DFT results

According to r2SCAN meta-GGA, ZnPbSe2 (P4/mmm) has a bulk modulus B of 57 GPa. According to r2SCAN meta-GGA, NbV₅C₄ (P4/m, No. 83) has a bulk modulus B of 288 GPa. According to PET-OMAD-S (machine-learned potential), HgGa₂Te₂Se₂ (P1, No. 1) has a bulk modulus B of 31 GPa. At the DFT (PBEsol) level, Zr₂VC (P6₃/mmc, No. 194) shows a bulk modulus B of 133 GPa. According to MACE-MPA-0+D3(BJ) (machine-learned potential), ordered Sc₂Se₁.₅Te₀.₂₅S₁.₂₅ (P2/m, No. 10) has a bulk modulus B of 42 GPa. According to SevenNet-l3i5 (machine-learned potential), Sr₂TiO₃F₂ (P4/nmm, No. 129) has a bulk modulus B of 90 GPa. At the r2SCAN meta-GGA level, ordered Zn₀.₅Mg₀.₅S₀.₇₅Se₀.₂₅ (Pmm2, No. 25) shows a bulk modulus B of 65 GPa. According to PET-OMat-S (machine-learned potential), Y₄Co₃NiSn₂ (Cm, No. 8) has a bulk modulus B of 80 GPa. According to r2SCAN meta-GGA, ZnIn₂Se₂S₂ (Cmm2, No. 35) has a bulk modulus B of 44 GPa. According to SevenNet-l3i5 (machine-learned potential), Sc₃GaO (Pmmm, No. 47) has a bulk modulus B of 86 GPa. At the PET-OMAD-S (machine-learned potential) level, HfTi₂N₂ (Immm, No. 71) shows a bulk modulus B of 192 GPa. At the MACE-MPA-0 (machine-learned potential) level, ordered Fe₃Ga₀.₅Al₀.₅ (P4/mmm, No. 123) shows a bulk modulus B of 151 GPa.